Computed values

zincblende aluminum phosphide in F4̄3m, Ta incorporated on the Al sublattice (Ta_{Al}), charge state +2 by HSE06 hybrid DFT (remark: from a small supercell, whose images affect the defect strongly) -> on-site force constant of Ta (in any direction) 19.6 eV/Å²